{"formula": "Cd2Zn3Se2Te3", "sg": "Cm", "case": "(010) facet, 6.4 Å film", "xc": "r2SCAN", "theoretical bandgap [eV]": 2.1}